A Mn interstitial defect in rhombohedral Ga1 In1 O4 Zn1 (R3m) was studied in DFT-HSE06 (remark: the guest may have taken a host atom's site; this charge state isn't settled), where its distance from the Mn atom to its nearest neighbour, O (charge +3) equals 1.84 Å.
Within DFT-r2SCAN, a freestanding 0.72-nm-thick (110)-oriented thin film of cubic Al3 Sc1 (Pm3̄m) (5 atomic layers, both faces Al-terminated, with 4.2 O atoms/nm² adsorbed in an ordered layer on the top face, 300 K, current along [001]) (remark: not checked against measurements) is found to have a ballistic conductance per width of 3.14 G₀/nm, a ballistic conductance per cross-sectional area of 0.336 ×10¹⁵ S/m², a ratio to the bulk's ballistic conductance per area of 0.579, a ratio to the bulk's conductivity (at the same constant relaxation time) of 0.385 and a ratio to the clean film's ballistic conductance (along the same crystal direction) of 0.425.
gaseous GeEt2Cl2⁺ (doublet, cation of: dichlorodiethylgermane) was studied in ωB97X-D3(BJ), where its Cl-Ge-Cl angle equals 112 degrees.
Within BEEF-vdW on rescaled rev-vdW-DF2 geometries, silver substituted for one silicon atom 1.4 Å beneath the silicon-terminated (011) surface of RhSi with the MnP-type structure (axes b < a < c, Ag relaxes off the site) (remark: the same calculation in rev-vdW-DF2 missed its lab check on pure metals) is found to have a substitution energy (Ag taken from solid Ag, Si returned to solid Si) of 2.43 eV and a segregation energy (from the like site 4.2 Å deep, negative if this site is favored) of -0.99 eV.